Calculated properties

At the r2SCAN level, a TaHfBa$_2$O$_6$(11$\bar{2}$0) slab (P6$_3$/mmc, no. 194) (remark: may be polar) shows a surface energy σ of 2.83 J m⁻². According to r2SCAN, the (061) surface of Ho2Ni2Pb (Cmmm) (no spin) has a surface energy σ of 1.20 J m⁻². According to r2SCAN, a HfSc$_2$N$_3$(001) slab (I4/mmm, no. 139) has a surface energy σ of 1.50 J m⁻². At the r2SCAN+rVV10 level, a UCs$_2$O$_4$(112) slab (Pnma, no. 62) (remark: perhaps lowered by a distortion) shows a surface energy σ of 0.37 J m⁻². At the r2SCAN level, a Be$_3$HgTe$_4$(110) slab (I$\bar{4}$2m, no. 121) shows a surface energy σ of 0.32 J m⁻². According to r2SCAN, a NbCsTeO$_6$(0001) slab (P312, no. 149) has a surface energy σ of 0.29 J m⁻². According to r2SCAN, a Bi$_5$AgLa$_6$(10$\bar{1}$) slab (C2/m, no. 12) has a surface energy σ of 0.52 J m⁻². According to r2SCAN, a TaGaBa$_2$O$_6$(0001) slab (P6$_3$mc, no. 186) has a surface energy σ of 1.30 J m⁻².